DFT results

PET-MAD-S 1.6+D3(BJ) (machine-learned potential) predicts that Si3As4 (space group P31c, no. 159) (-1.2% (0001) biaxial strain) has an E(ε) − E(0) of 2.391 meV/atom and an avg. in-plane stress (+ = tension) of -1.424 GPa. MACE-MPA-0+D3(BJ) (machine-learned potential) predicts that CZTS (space group I-42m, no. 121) (+0.8% uniaxial deformation along [001]) has an E(ε) − E(0) of 0.160 meV/atom and a longitudinal stress in uniaxial tension (+) or compression (−) of 0.322 GPa. r²SCAN gives Y2Sc5N7 (space group R-3m) (-0.75% biaxial strain in the (0001) plane) an E(ε) − E(0) of 2.196 meV/atom and an avg. in-plane stress (+ = tension) of -3.507 GPa. PET-MAD-S 1.6 (machine-learned potential) predicts that WTiO4 (space group Cmmm, no. 65) (+3% uniaxial deformation along [010]) has an E(ε) − E(0) of 12.37 meV/atom and a longitudinal stress in uniaxial tension (+) or compression (−) of 11.90 GPa.